DFT results

Calculations on substitutional Ti on the Ga site in rhombohedral Ga$_{4}$Mn (R$\bar{3}$m) (substitution level 1/24) with HSE06 yield an electronic DOS in a window of about ±0.4 eV centered on the Fermi energy of 0.231 states/eV per atom, a spin polarisation of the electronic states near the Fermi level of 2.15 %, a net magnetic moment of the simulation cell (spin only) of 1.74 μB and a largest local magnetic moment (spin contribution) of 2.687 μB.
Calculations on hexagonal PdSnZr (P6$_{3}$/mmc) with vdW-DF-cx yield an electronic DOS in a window of about ±0.4 eV centered on the Fermi energy of 0.653 states/eV per atom.
With r2SCAN+SOC, we obtain for a neutral N-on-Ga antisite in tetragonal CuGaNSr (P4/nmm) (periodic cell with 32 atoms) an electronic DOS in a window of about ±0.4 eV centered on the Fermi energy of 0.307 states/eV per atom.
With LDA, we obtain for tetragonal In$_{8}$Mg$_{2}$Ni (P4/mmm) an electronic DOS in a window of about ±0.4 eV centered on the Fermi energy of 0.418 states/eV per atom.
Calculations on substitutional Ca on the Sr site in rhombohedral BaGeRhSr (R3m) (substitution level 1/7) with rev-vdW-DF2 yield an electronic DOS in a window of about ±0.4 eV centered on the Fermi energy of 0.905 states/eV per atom.
Calculations on substitutional Pt on the Pd site in tetragonal Pd$_{2}$Si$_{2}$Y (I4/mmm) (Pt doping level: 10%) with LDA yield an electronic DOS in a window of about ±0.4 eV centered on the Fermi energy of 0.496 states/eV per atom.
With LDA, we obtain for Zn substituting for Ge in Y5Ge3C (P63/mcm) (1 in 12) an electronic DOS in a window of about ±0.4 eV centered on the Fermi energy of 0.528 states/eV per atom.
With PBEsol, we obtain for substitutional Nb on the Os site in rhombohedral F$_{6}$OsZn (R$\bar{3}$) (substitution level 1/4) an electronic DOS in a window of about ±0.4 eV centered on the Fermi energy of 0.551 states/eV per atom, a spin polarisation of the electronic states near the Fermi level of -72.58 %, a net magnetic moment of the simulation cell (spin only) of 5 μB and a largest local magnetic moment (spin contribution) of 1.010 μB.